Simulation summary

* MgCuP in Pnma, neutral Cu vacancy, 24-atom cell, from the pure elements: PBEsol E$_{form}$ 0.4 eV
* TiAl2, (010) film, about 12 Å thick, with Ru for the outermost Al: PBE density of states N(E) averaged over approximately E$_F$ ± 0.2 eV 0.793 states/eV per atom